In3Al2AsSb4 [R3m] / PBEsol+D3(BJ) / E_f: -0.02 eV per atom
orthorhombic Hf4PdZn [#65] / GAM / E_f: -0.28 eV per atom
monoclinic Hg2Ge2P3Bi [#5] / DFT (PBEsol) / E_f: 0.09 eV per atom
tetragonal Ca2MgY [#99] / DFT (PBEsol) / E_f: 0.01 eV per atom
Ta2TiRh9 [P-3m1] / DFT (PBEsol) / E_f: -0.64 eV per atom
Hf2GaZn3 [R-3m] / PET-OMAD-S (machine-learned potential) / E_f: -0.33 eV per atom
orthorhombic ordered Ba0.5Sr0.5O2 [#65] / BEEF-vdW / E_f: -1.98 eV per atom
tetragonal In2GeO [#122] / vdW-DF-cx / E_f: -0.48 eV per atom